PBEsol run on tetragonal Mg2Sc2Au (I4/mmm, tetragonal) finished: ρ = 5.244 g/cc, nearest-neighbor distance averaged over all atoms = 2.944 angstrom, unit-cell parameter a = 3.385 angstrom, lattice constant c = 18.54 angstrom, average of the 8 shortest interatomic distances from the Au site = 2.884 angstrom